Calculated properties

* dissociative electron ionisation of an isolated CHF2CF2CHF2 molecule giving neutral CHF2CF2CHF, F⁺ and 2 outgoing electrons, parent molecule: 1,1,2,2,3,3-hexafluoropropane: PBE0-D3(BJ)//ωB97X-D3(BJ) minimum energy thermochemically required for the reaction at 0 K 22.27 eV
* the Hf adatom on Al-terminated D022 Al3Hf(101), ideal cut, lowest-energy termination: r2SCAN (remark: not checked against measurements; its lowest form is Hf on Al's site plus Al adatom; may include the magnetism of the slab's underside; uses lower magnetic states in which it wasn't relaxed) effective formation energy, measured from the perfectly stoichiometric bulk crystal at 300 °C 1.46 eV
* 3C-SiC (F-43m), O on C's site next to a vacancy of Si, 3C polytype, charge 0, spin 1, about C3v symmetry, nucleus: Si with 4 C at 1.88 to 1.89 Å, 4.66 Å from the atom with the most spin, mean of 6 alike: PBEsol on HSE06 geometries (remark: the isotropic part lacks core polarization) A_iso(²⁹Si) -1.90 MHz, b(²⁹Si) (A∥ = a + 2b) -0.48 MHz
* Fe at the Σ3 (111)[1-10] symmetric tilt grain boundary of bcc Mo, substitutional at the most open Mo site, one solute per 0.69 nm²: r2SCAN (remark: this method missed its lab check) energy of the segregated solute minus that of the solute on a substitutional site in bulk Mo -0.11 eV
* formation of 2 carbon adatoms from surface-bound C2 on the aluminum/scandium-terminated (111) facet of Al3Sc: harmonic transition-state theory on rev-vdW-DF2 (remark: this method missed its lab check on barriers; the surface itself rearranges) log10 of the forward rate constant in s⁻¹ at 200 °C -0.5, log10 of the forward rate constant in s⁻¹ at 300 °C 1.9, log10 of the forward rate constant in s⁻¹ at 400 °C 3.6
* HfCl4 on a (2×2)-O overlayer at hcp hollows on Ru(0001), θ_O = 1/4 ML, molecular adsorption, coverage 0.99 nm⁻²: r2SCAN+rVV10 q_ads (Bader, net) 0.00 e, adsorbate-induced work function change 0.16 eV
* Cl-passivated Si(001)-(2×1), reaction SiH4(g) + Cl* → SiH3* + HCl(g) (exchange with a surface group; the two bonds swap partners) at a surface Ge atom next to Si, cell cross-section 2.36 nm² parallel to the surface: r2SCAN+rVV10 (remark: not checked against measurements; a higher saddle may lie on the way; includes a rearrangement after desorption; other bonds change too; the saddle covers only a later part of the step) overall barrier height, largest energy difference between any state and a later, higher one, counting desorption 1.59 eV
* ZnEt2 adsorbed on bare monoclinic HfO2(001), coverage 0.95 per nm², intact: r2SCAN+rVV10 (remark: the surface is metastable, as it has a lower form) deformation energy of the surface 0.72 eV, adsorbate strain energy (distortion/interaction analysis) 1.05 eV, adsorbate-slab interaction energy, excluding deformation energies -3.76 eV, non-local van der Waals contribution to the adsorption energy -0.62 eV